Compound  Space group  Case  Theory  Remark  Result
Cu2HgGeTe2S2  C2  temperature: 300, mass of: Hg, mass: 112.4  Boltzmann equation in r2SCAN, with Hg's mass set to 112.4  without scattering by electrons  average lattice thermal conductivity at 300 K (BTE, r2SCAN) with the atomic mass of one element changed 2.05 W/(m·K); largest eigenvalue of κ_lat (r2SCAN, phonon BTE, T = 300 K, one element's mass altered) 2.26 W/(m·K); κ_lat along the lowest-conductivity axis (T = 300 K, BTE, r²SCAN, mass of one atomic species changed) 1.79 W/(m·K); lattice thermal conductivity anisotropy κ_max/κ_min at 300 K with one element's mass changed (BTE, r2SCAN) 1.26; direction-averaged κL at 300 K without isotope scattering (r2SCAN phonon BTE, modified atomic mass for one element) 2.06 W/(m·K); lattice thermal conductivity along the a axis at 300 K from the Boltzmann transport equation in r2SCAN with the atomic mass of one element changed 2.00 W/(m·K)
HfSnO3  R-3  temperature: 300, mass of: Hf, mass: 91.2  Boltzmann equation in r2SCAN+rVV10, with Hf's mass set to 91.2  -  average lattice thermal conductivity at 300 K (BTE, r2SCAN) with the atomic mass of one element changed 14.20 W/(m·K); direction-averaged κL at 300 K without isotope scattering (r2SCAN phonon BTE, modified atomic mass for one element) 14.42 W/(m·K); r²SCAN BTE mode-averaged phonon linewidth normalized by frequency at 300 K with mass substitution on one element 1.79 %; relative coherence contribution to the lattice thermal conductivity at 300 K (BTE, r2SCAN, one element's mass changed) 1.30 %; 4-phonon to total scattering rate ratio τ_4ph⁻¹/τ_tot⁻¹ for heat-carrying modes with one element's mass rescaled (phonon BTE, r2SCAN, 300 K) 4.5 %; phonon MFP at 50% κL accumulation at 300 K from the r2SCAN BTE with the atomic mass of one element modified 142.6 nm
zinc indium tin phosphide ZnIn2SnP4  I-42m, no. 121  temperature: 300, mass of: P, mass: 74.9  Boltzmann equation in r2SCAN+rVV10, with P's mass set to 74.9  -  average lattice thermal conductivity at 300 K (BTE, r2SCAN) with the atomic mass of one element changed 22.17 W/(m·K); largest eigenvalue of κ_lat (r2SCAN, phonon BTE, T = 300 K, one element's mass altered) 22.26 W/(m·K); κ_lat along the lowest-conductivity axis (T = 300 K, BTE, r²SCAN, mass of one atomic species changed) 22.13 W/(m·K); lattice thermal conductivity anisotropy κ_max/κ_min at 300 K with one element's mass changed (BTE, r2SCAN) 1.01; direction-averaged κL at 300 K without isotope scattering (r2SCAN phonon BTE, modified atomic mass for one element) 22.45 W/(m·K); r²SCAN BTE mode-averaged phonon linewidth normalized by frequency at 300 K with mass substitution on one element 0.94 %
ZnInAsSe  Pmn2_1, no. 31  temperature: 300, mass of: In, mass: 200.0  Boltzmann equation in r2SCAN, with In's mass set to 200  -  average lattice thermal conductivity at 300 K (BTE, r2SCAN) with the atomic mass of one element changed 7.65 W/(m·K); largest eigenvalue of κ_lat (r2SCAN, phonon BTE, T = 300 K, one element's mass altered) 8.64 W/(m·K); κ_lat along the lowest-conductivity axis (T = 300 K, BTE, r²SCAN, mass of one atomic species changed) 7.13 W/(m·K); lattice thermal conductivity anisotropy κ_max/κ_min at 300 K with one element's mass changed (BTE, r2SCAN) 1.21; direction-averaged κL at 300 K without isotope scattering (r2SCAN phonon BTE, modified atomic mass for one element) 7.74 W/(m·K); r²SCAN BTE mode-averaged phonon linewidth normalized by frequency at 300 K with mass substitution on one element 1.18 %
GeSiTe3  R3, no. 146  temperature: 300, mass of: Te, mass: 8.0  Boltzmann equation in r2SCAN+rVV10, with Te's mass set to 8  -  average lattice thermal conductivity at 300 K (BTE, r2SCAN) with the atomic mass of one element changed 2.25 W/(m·K); largest eigenvalue of κ_lat (r2SCAN, phonon BTE, T = 300 K, one element's mass altered) 2.71 W/(m·K); κ_lat along the lowest-conductivity axis (T = 300 K, BTE, r²SCAN, mass of one atomic species changed) 1.31 W/(m·K); lattice thermal conductivity anisotropy κ_max/κ_min at 300 K with one element's mass changed (BTE, r2SCAN) 2.07; direction-averaged κL at 300 K without isotope scattering (r2SCAN phonon BTE, modified atomic mass for one element) 2.28 W/(m·K); r²SCAN BTE mode-averaged phonon linewidth normalized by frequency at 300 K with mass substitution on one element 2.00 %
MgSb2O6 (magnesium antimonate)  P4_2/mnm, no. 136  temperature: 300, grain: 50, mass of: Mg, mass: 65.4  Boltzmann equation in r2SCAN, with Mg's mass set to 65.4  -  average lattice thermal conductivity at 300 K (BTE, r2SCAN) with the atomic mass of one element changed 31.21 W/(m·K); largest eigenvalue of κ_lat (r2SCAN, phonon BTE, T = 300 K, one element's mass altered) 34.86 W/(m·K); κ_lat along the lowest-conductivity axis (T = 300 K, BTE, r²SCAN, mass of one atomic species changed) 29.38 W/(m·K); lattice thermal conductivity anisotropy κ_max/κ_min at 300 K with one element's mass changed (BTE, r2SCAN) 1.19; direction-averaged κL at 300 K without isotope scattering (r2SCAN phonon BTE, modified atomic mass for one element) 32.24 W/(m·K); r²SCAN BTE mode-averaged phonon linewidth normalized by frequency at 300 K with mass substitution on one element 0.78 %
yttrium silver telluride Y5AgTe4  I4/m, no. 87  temperature: 300, mass of: Ag, mass: 63.5  Boltzmann equation in r2SCAN+rVV10, with Ag's mass set to 63.5  without scattering by electrons; metallic, and in good metals electrons carry most of the heat; the lattice part leaves out scattering by electrons, so may be too high  average lattice thermal conductivity at 300 K (BTE, r2SCAN) with the atomic mass of one element changed 14.03 W/(m·K); largest eigenvalue of κ_lat (r2SCAN, phonon BTE, T = 300 K, one element's mass altered) 18.03 W/(m·K); κ_lat along the lowest-conductivity axis (T = 300 K, BTE, r²SCAN, mass of one atomic species changed) 12.04 W/(m·K); lattice thermal conductivity anisotropy κ_max/κ_min at 300 K with one element's mass changed (BTE, r2SCAN) 1.50; direction-averaged κL at 300 K without isotope scattering (r2SCAN phonon BTE, modified atomic mass for one element) 14.27 W/(m·K); lattice thermal conductivity along the a axis at 300 K from the Boltzmann transport equation in r2SCAN with the atomic mass of one element changed 12.04 W/(m·K)
chalcopyrite MgSnAs2  -  temperature: 300, mass of: Mg, mass: 9.0  Boltzmann equation in r2SCAN, with Mg's mass set to 9  -  average lattice thermal conductivity at 300 K (BTE, r2SCAN) with the atomic mass of one element changed 14.07 W/(m·K); largest eigenvalue of κ_lat (r2SCAN, phonon BTE, T = 300 K, one element's mass altered) 14.49 W/(m·K); κ_lat along the lowest-conductivity axis (T = 300 K, BTE, r²SCAN, mass of one atomic species changed) 13.86 W/(m·K); lattice thermal conductivity anisotropy κ_max/κ_min at 300 K with one element's mass changed (BTE, r2SCAN) 1.04; direction-averaged κL at 300 K without isotope scattering (r2SCAN phonon BTE, modified atomic mass for one element) 14.46 W/(m·K); r²SCAN BTE mode-averaged phonon linewidth normalized by frequency at 300 K with mass substitution on one element 0.52 %
neodymium gallium oxide Nd3GaO6  Cmc2_1, no. 36  temperature: 300, mass of: O, mass: 64.0  Boltzmann equation in r2SCAN, with O's mass set to 64  -  average lattice thermal conductivity at 300 K (BTE, r2SCAN) with the atomic mass of one element changed 2.98 W/(m·K); largest eigenvalue of κ_lat (r2SCAN, phonon BTE, T = 300 K, one element's mass altered) 3.55 W/(m·K); κ_lat along the lowest-conductivity axis (T = 300 K, BTE, r²SCAN, mass of one atomic species changed) 2.48 W/(m·K); lattice thermal conductivity anisotropy κ_max/κ_min at 300 K with one element's mass changed (BTE, r2SCAN) 1.43; direction-averaged κL at 300 K without isotope scattering (r2SCAN phonon BTE, modified atomic mass for one element) 3.00 W/(m·K); r²SCAN BTE mode-averaged phonon linewidth normalized by frequency at 300 K with mass substitution on one element 1.50 %
barium copper thorium sulfide Ba2Cu2ThS5  C2/m, no. 12  temperature: 300, mass of: Cu, mass: 250.0  Boltzmann equation in r2SCAN+rVV10, with Cu's mass set to 250  -  average lattice thermal conductivity at 300 K (BTE, r2SCAN) with the atomic mass of one element changed 1.35 W/(m·K); largest eigenvalue of κ_lat (r2SCAN, phonon BTE, T = 300 K, one element's mass altered) 1.76 W/(m·K); κ_lat along the lowest-conductivity axis (T = 300 K, BTE, r²SCAN, mass of one atomic species changed) 1.02 W/(m·K); lattice thermal conductivity anisotropy κ_max/κ_min at 300 K with one element's mass changed (BTE, r2SCAN) 1.72; direction-averaged κL at 300 K without isotope scattering (r2SCAN phonon BTE, modified atomic mass for one element) 1.36 W/(m·K); r²SCAN BTE mode-averaged phonon linewidth normalized by frequency at 300 K with mass substitution on one element 4.16 %
LiGaTeS  I212121  temperature: 300, mass of: Li, mass: 107.9  Boltzmann equation in r2SCAN+rVV10, with Li's mass set to 107.9  -  average lattice thermal conductivity at 300 K (BTE, r2SCAN) with the atomic mass of one element changed 2.73 W/(m·K); largest eigenvalue of κ_lat (r2SCAN, phonon BTE, T = 300 K, one element's mass altered) 2.97 W/(m·K); κ_lat along the lowest-conductivity axis (T = 300 K, BTE, r²SCAN, mass of one atomic species changed) 2.61 W/(m·K); lattice thermal conductivity anisotropy κ_max/κ_min at 300 K with one element's mass changed (BTE, r2SCAN) 1.14; direction-averaged κL at 300 K without isotope scattering (r2SCAN phonon BTE, modified atomic mass for one element) 2.80 W/(m·K); r²SCAN BTE mode-averaged phonon linewidth normalized by frequency at 300 K with mass substitution on one element 2.07 %
double perovskite Sr2GdRuO6  -  temperature: 300, mass of: Sr, mass: 200.0  Boltzmann equation in r2SCAN, with Sr's mass set to 200  without scattering by spins  average lattice thermal conductivity at 300 K (BTE, r2SCAN) with the atomic mass of one element changed 2.83 W/(m·K); largest eigenvalue of κ_lat (r2SCAN, phonon BTE, T = 300 K, one element's mass altered) 3.09 W/(m·K); κ_lat along the lowest-conductivity axis (T = 300 K, BTE, r²SCAN, mass of one atomic species changed) 2.64 W/(m·K); lattice thermal conductivity anisotropy κ_max/κ_min at 300 K with one element's mass changed (BTE, r2SCAN) 1.17; direction-averaged κL at 300 K without isotope scattering (r2SCAN phonon BTE, modified atomic mass for one element) 2.84 W/(m·K); lattice thermal conductivity along the a axis at 300 K from the Boltzmann transport equation in r2SCAN with the atomic mass of one element changed 2.65 W/(m·K)
hexagonal cadmium sulfide  -  temperature: 300, mass of: S, mass: 2.0  Boltzmann equation in r2SCAN, with S's mass set to 2  -  average lattice thermal conductivity at 300 K (BTE, r2SCAN) with the atomic mass of one element changed 15.87 W/(m·K); largest eigenvalue of κ_lat (r2SCAN, phonon BTE, T = 300 K, one element's mass altered) 18.28 W/(m·K); κ_lat along the lowest-conductivity axis (T = 300 K, BTE, r²SCAN, mass of one atomic species changed) 14.66 W/(m·K); lattice thermal conductivity anisotropy κ_max/κ_min at 300 K with one element's mass changed (BTE, r2SCAN) 1.25; direction-averaged κL at 300 K without isotope scattering (r2SCAN phonon BTE, modified atomic mass for one element) 16.79 W/(m·K); r²SCAN BTE mode-averaged phonon linewidth normalized by frequency at 300 K with mass substitution on one element 1.44 %
Mg4Se3S  Pmm2  temperature: 300, mass of: Se, mass: 127.6  Boltzmann equation in r2SCAN+rVV10, with Se's mass set to 127.6  -  average lattice thermal conductivity at 300 K (BTE, r2SCAN) with the atomic mass of one element changed 11.76 W/(m·K); largest eigenvalue of κ_lat (r2SCAN, phonon BTE, T = 300 K, one element's mass altered) 14.44 W/(m·K); κ_lat along the lowest-conductivity axis (T = 300 K, BTE, r²SCAN, mass of one atomic species changed) 10.16 W/(m·K); lattice thermal conductivity anisotropy κ_max/κ_min at 300 K with one element's mass changed (BTE, r2SCAN) 1.42; direction-averaged κL at 300 K without isotope scattering (r2SCAN phonon BTE, modified atomic mass for one element) 12.77 W/(m·K); r²SCAN BTE mode-averaged phonon linewidth normalized by frequency at 300 K with mass substitution on one element 0.69 %
ZnSiAsP  I212121  temperature: 300, mass of: Si, mass: 72.6  Boltzmann equation in r2SCAN, with Si's mass set to 72.6  -  average lattice thermal conductivity at 300 K (BTE, r2SCAN) with the atomic mass of one element changed 22.81 W/(m·K); largest eigenvalue of κ_lat (r2SCAN, phonon BTE, T = 300 K, one element's mass altered) 23.04 W/(m·K); κ_lat along the lowest-conductivity axis (T = 300 K, BTE, r²SCAN, mass of one atomic species changed) 22.61 W/(m·K); lattice thermal conductivity anisotropy κ_max/κ_min at 300 K with one element's mass changed (BTE, r2SCAN) 1.02; direction-averaged κL at 300 K without isotope scattering (r2SCAN phonon BTE, modified atomic mass for one element) 23.53 W/(m·K); r²SCAN BTE mode-averaged phonon linewidth normalized by frequency at 300 K with mass substitution on one element 0.77 %
yttrium zirconium oxide Y2ZrO5  Pnma, no. 62  temperature: 300, mass of: Zr, mass: 27.0  Boltzmann equation in r2SCAN, with Zr's mass set to 27  -  average lattice thermal conductivity at 300 K (BTE, r2SCAN) with the atomic mass of one element changed 5.59 W/(m·K); largest eigenvalue of κ_lat (r2SCAN, phonon BTE, T = 300 K, one element's mass altered) 7.99 W/(m·K); κ_lat along the lowest-conductivity axis (T = 300 K, BTE, r²SCAN, mass of one atomic species changed) 4.22 W/(m·K); lattice thermal conductivity anisotropy κ_max/κ_min at 300 K with one element's mass changed (BTE, r2SCAN) 1.90; direction-averaged κL at 300 K without isotope scattering (r2SCAN phonon BTE, modified atomic mass for one element) 5.62 W/(m·K); r²SCAN BTE mode-averaged phonon linewidth normalized by frequency at 300 K with mass substitution on one element 2.40 %
zinc beryllium sulfide Zn3BeS4  I-42m, no. 121  temperature: 300, mass of: Be, mass: 65.4  Boltzmann equation in r2SCAN, with Be's mass set to 65.4  -  average lattice thermal conductivity at 300 K (BTE, r2SCAN) with the atomic mass of one element changed 27.35 W/(m·K); largest eigenvalue of κ_lat (r2SCAN, phonon BTE, T = 300 K, one element's mass altered) 28.02 W/(m·K); κ_lat along the lowest-conductivity axis (T = 300 K, BTE, r²SCAN, mass of one atomic species changed) 27.01 W/(m·K); lattice thermal conductivity anisotropy κ_max/κ_min at 300 K with one element's mass changed (BTE, r2SCAN) 1.04; direction-averaged κL at 300 K without isotope scattering (r2SCAN phonon BTE, modified atomic mass for one element) 28.93 W/(m·K); r²SCAN BTE mode-averaged phonon linewidth normalized by frequency at 300 K with mass substitution on one element 1.59 %
kyawthuite (bismuth antimonate)  -  temperature: 300, mass of: Bi, mass: 45.0  Boltzmann equation in r2SCAN, with Bi's mass set to 45  -  average lattice thermal conductivity at 300 K (BTE, r2SCAN) with the atomic mass of one element changed 9.50 W/(m·K); largest eigenvalue of κ_lat (r2SCAN, phonon BTE, T = 300 K, one element's mass altered) 12.75 W/(m·K); κ_lat along the lowest-conductivity axis (T = 300 K, BTE, r²SCAN, mass of one atomic species changed) 6.47 W/(m·K); lattice thermal conductivity anisotropy κ_max/κ_min at 300 K with one element's mass changed (BTE, r2SCAN) 1.97; direction-averaged κL at 300 K without isotope scattering (r2SCAN phonon BTE, modified atomic mass for one element) 9.52 W/(m·K); r²SCAN BTE mode-averaged phonon linewidth normalized by frequency at 300 K with mass substitution on one element 1.56 %
Sr-åkermanite (strontium magnesium disilicate)  P-42_1m, no. 113  temperature: 300, mass of: Sr, mass: 124.9  Boltzmann equation in r2SCAN, with Sr's mass set to 124.9  -  average lattice thermal conductivity at 300 K (BTE, r2SCAN) with the atomic mass of one element changed 2.55 W/(m·K); largest eigenvalue of κ_lat (r2SCAN, phonon BTE, T = 300 K, one element's mass altered) 2.86 W/(m·K); κ_lat along the lowest-conductivity axis (T = 300 K, BTE, r²SCAN, mass of one atomic species changed) 1.93 W/(m·K); lattice thermal conductivity anisotropy κ_max/κ_min at 300 K with one element's mass changed (BTE, r2SCAN) 1.48; direction-averaged κL at 300 K without isotope scattering (r2SCAN phonon BTE, modified atomic mass for one element) 2.57 W/(m·K); r²SCAN BTE mode-averaged phonon linewidth normalized by frequency at 300 K with mass substitution on one element 3.08 %
ZnGeAsP  I2_12_12_1, no. 24  temperature: 300, mass of: As, mass: 31.0  Boltzmann equation in r2SCAN, with As's mass set to 31  -  average lattice thermal conductivity at 300 K (BTE, r2SCAN) with the atomic mass of one element changed 33.88 W/(m·K); largest eigenvalue of κ_lat (r2SCAN, phonon BTE, T = 300 K, one element's mass altered) 35.08 W/(m·K); κ_lat along the lowest-conductivity axis (T = 300 K, BTE, r²SCAN, mass of one atomic species changed) 32.18 W/(m·K); lattice thermal conductivity anisotropy κ_max/κ_min at 300 K with one element's mass changed (BTE, r2SCAN) 1.09; direction-averaged κL at 300 K without isotope scattering (r2SCAN phonon BTE, modified atomic mass for one element) 36.83 W/(m·K); r²SCAN BTE mode-averaged phonon linewidth normalized by frequency at 300 K with mass substitution on one element 0.69 %
rock-salt magnesium sulfide  -  temperature: 300, mass of: S, mass: 79.0  Boltzmann equation in r2SCAN, with S's mass set to 79  -  average lattice thermal conductivity at 300 K (BTE, r2SCAN) with the atomic mass of one element changed 15.97 W/(m·K); largest eigenvalue of κ_lat (r2SCAN, phonon BTE, T = 300 K, one element's mass altered) 15.97 W/(m·K); κ_lat along the lowest-conductivity axis (T = 300 K, BTE, r²SCAN, mass of one atomic species changed) 15.97 W/(m·K); lattice thermal conductivity anisotropy κ_max/κ_min at 300 K with one element's mass changed (BTE, r2SCAN) 1.00; direction-averaged κL at 300 K without isotope scattering (r2SCAN phonon BTE, modified atomic mass for one element) 16.37 W/(m·K); r²SCAN BTE mode-averaged phonon linewidth normalized by frequency at 300 K with mass substitution on one element 2.45 %
ZnInSbSe  R3m, no. 160  temperature: 300, mass of: Sb, mass: 74.9  Boltzmann equation in r2SCAN+rVV10, with Sb's mass set to 74.9  without scattering by electrons  average lattice thermal conductivity at 300 K (BTE, r2SCAN) with the atomic mass of one element changed 3.75 W/(m·K); largest eigenvalue of κ_lat (r2SCAN, phonon BTE, T = 300 K, one element's mass altered) 3.87 W/(m·K); κ_lat along the lowest-conductivity axis (T = 300 K, BTE, r²SCAN, mass of one atomic species changed) 3.69 W/(m·K); lattice thermal conductivity anisotropy κ_max/κ_min at 300 K with one element's mass changed (BTE, r2SCAN) 1.05; direction-averaged κL at 300 K without isotope scattering (r2SCAN phonon BTE, modified atomic mass for one element) 3.77 W/(m·K); lattice thermal conductivity along the a axis at 300 K from the Boltzmann transport equation in r2SCAN with the atomic mass of one element changed 3.69 W/(m·K)
Zn2GeSe4  I-42m, no. 121  temperature: 300, mass of: Zn, mass: 112.4  Boltzmann equation in r2SCAN, with Zn's mass set to 112.4  -  average lattice thermal conductivity at 300 K (BTE, r2SCAN) with the atomic mass of one element changed 5.97 W/(m·K); largest eigenvalue of κ_lat (r2SCAN, phonon BTE, T = 300 K, one element's mass altered) 7.53 W/(m·K); κ_lat along the lowest-conductivity axis (T = 300 K, BTE, r²SCAN, mass of one atomic species changed) 5.19 W/(m·K); lattice thermal conductivity anisotropy κ_max/κ_min at 300 K with one element's mass changed (BTE, r2SCAN) 1.45; direction-averaged κL at 300 K without isotope scattering (r2SCAN phonon BTE, modified atomic mass for one element) 6.17 W/(m·K); r²SCAN BTE mode-averaged phonon linewidth normalized by frequency at 300 K with mass substitution on one element 1.20 %
InAsSe  Pbam, no. 55  temperature: 300, mass of: As, mass: 300.0  Boltzmann equation in r2SCAN+rVV10, with As's mass set to 300  relaxed again to a volume 9% smaller than its try's  average lattice thermal conductivity at 300 K (BTE, r2SCAN) with the atomic mass of one element changed 2.93 W/(m·K); largest eigenvalue of κ_lat (r2SCAN, phonon BTE, T = 300 K, one element's mass altered) 7.18 W/(m·K); κ_lat along the lowest-conductivity axis (T = 300 K, BTE, r²SCAN, mass of one atomic species changed) 0.61 W/(m·K); lattice thermal conductivity anisotropy κ_max/κ_min at 300 K with one element's mass changed (BTE, r2SCAN) 11.74; direction-averaged κL at 300 K without isotope scattering (r2SCAN phonon BTE, modified atomic mass for one element) 2.96 W/(m·K); r²SCAN BTE mode-averaged phonon linewidth normalized by frequency at 300 K with mass substitution on one element 1.05 %